Calculated properties

ωB97X-D3(BJ) predicts that gaseous Zr(SH)⁺ (triplet, cation of: (sulfanyl)zirconium) has a Zr-S distance of 2.328 Å.